[HSE06 hybrid DFT] SnZn3Se3Te (R3m): formation energy = -0.59 eV/atom
[PET-OMat-S (machine-learned potential)] TiNbNi₈Ga₂ (P1̄, #2): formation energy = -0.31 eV/atom
[rev-vdW-DF2] Cu2AuIn (P4/mmm): formation energy = -0.04 eV/atom
[HSE06 hybrid DFT] Hf₂ZrSnS₈ (C2/m, #12) (remark: doubtful: it includes the strain energy of another functional's geometry): formation energy = -1.37 eV/atom
[LDA+SOC] Fr₂KYI₆ (Fm3̄m, #225): formation energy = -1.75 eV/atom
[optB88-vdW] TaZrCGe (P-6m2): formation energy = -0.71 eV/atom
[GGA-PBEsol] Hf3Ru (Immm): formation energy = -0.33 eV/atom
[GGA-PBEsol] Ag₂ZrP₂ (P3̄m1, #164): formation energy = -0.47 eV/atom
[r2SCAN meta-GGA] NbRuCu2 (P4/mmm): formation energy = -0.02 eV/atom
[GGA-PBEsol] LaLuY₂O₆ (Pm, #6): formation energy = -3.54 eV/atom
[HSE06 hybrid DFT] V₂WB₆ (R3̄m, #166): formation energy = -0.57 eV/atom
[r2SCAN meta-GGA] Pb₂Mg₂S₃Se (Pmm2, #25): formation energy = -0.97 eV/atom
[DFT-LDA] K₃BrCl₂F₆ (C2/m, #12) (remark: doubtful: it includes the strain energy of another functional's geometry): formation energy = -1.93 eV/atom
[SCAN+rVV10] In₃GaSbPAs₂ (Cm, #8): formation energy = -0.22 eV/atom
[RPA@r2SCAN] AuCu2Zn (I-4m2): formation energy = -0.16 eV/atom
[GGA-PBEsol] Mo₂NiSi₂ (P4/mbm, #127): formation energy = -0.37 eV/atom